Simulation summary

At the r²SCAN+rVV10 with HSE06 band edges level, a fcc Al (111)/chalcopyrite CuInTe2 (110) Schottky contact (remark: this method failed a lab check: a barrier's change between two metals on one substrate) shows an electron barrier of 0.300 eV and a hole barrier of 0.531 eV.